Q: What does r²SCAN with semicore states give for an O atom (bonded to 1 In, 1 Ga and 2 Zn at 1.94 to 2.20 Å) in low-density a-InGaZnO4 (ρ = 5.24 g/cm³) (pristine structure from quench run 7) (remark: such values missed their lab check; a learned potential made the glass)?
A: The ¹⁷O quadrupole coupling C_Q (eQV_zz/h) is 2.82 MHz.